Computed values

4H-silicon carbide in P63mc, hexagonal, nearest-neighbor Cl_C–Mg_Si pair, in its lowest form at each charge | HSE06 (remark: not checked against measurements) | change in formation energy at a hydrostatic volume change of -1.5% (charge +1, Fermi level at the valence band top): 337 meV | change in formation energy at a hydrostatic volume change of +1.5% (charge +1, Fermi level at the valence band top): -333 meV | change in formation energy at -2% biaxial strain in the (001) plane (charge +1, Fermi level at the valence band top): 848 meV | change in formation energy at +2% biaxial strain in the (001) plane (charge +1, Fermi level at the valence band top): -698 meV | change in formation energy at -1% strain under uniaxial stress along [100] in the most favourable orientation (charge +1, Fermi level at the valence band top): 197 meV | change in formation energy at +1% strain under uniaxial stress along [100] in the most favourable orientation (charge +1, Fermi level at the valence band top): -166 meV
wurtzite GaN in P63mc, Li on Ga's site next to S on N's site, in its lowest form at each charge | HSE06 (remark: not checked against measurements) | change in formation energy at a hydrostatic volume change of -1.5% (charge 0): 219 meV | change in formation energy at a hydrostatic volume change of +1.5% (charge 0): -223 meV | change in formation energy at -2% biaxial strain in the (001) plane (charge 0): 473 meV | change in formation energy at +2% biaxial strain in the (001) plane (charge 0): -556 meV | change in formation energy at -1% strain under uniaxial stress along [100] in the most favourable orientation (charge 0): 76 meV | change in formation energy at +1% strain under uniaxial stress along [100] in the most favourable orientation (charge 0): -103 meV
alpha-alumina in R-3c, rhombohedral, nearest-neighbor Ca_Al–Va_Al pair, in its lowest form at each charge | HSE06 (remark: not checked against measurements) | change in formation energy at a hydrostatic volume change of -1.5% (charge -2, Fermi level at the valence band top): 394 meV | change in formation energy at a hydrostatic volume change of +1.5% (charge -2, Fermi level at the valence band top): -413 meV | change in formation energy at -2% biaxial strain in the (001) plane (charge -2, Fermi level at the valence band top): 367 meV | change in formation energy at +2% biaxial strain in the (001) plane (charge -2, Fermi level at the valence band top): -988 meV | change in formation energy at -1% strain under uniaxial stress along [100] in the most favourable orientation (charge -2, Fermi level at the valence band top): -15 meV | change in formation energy at +1% strain under uniaxial stress along [100] in the most favourable orientation (charge -2, Fermi level at the valence band top): -250 meV
aluminum nitride, nearest-neighbor Ca_Al–Mg_Al pair, in its lowest form at each charge | HSE06 (remark: the spin is unsure; not checked against measurements) | change in formation energy at a hydrostatic volume change of -1.5% (charge 0): 336 meV | change in formation energy at a hydrostatic volume change of +1.5% (charge 0): -333 meV | change in formation energy at -2% biaxial strain in the (001) plane (charge 0): 723 meV | change in formation energy at +2% biaxial strain in the (001) plane (charge 0): -814 meV | change in formation energy at -1% strain under uniaxial stress along [100] in the most favourable orientation (charge 0): 128 meV | change in formation energy at +1% strain under uniaxial stress along [100] in the most favourable orientation (charge 0): -147 meV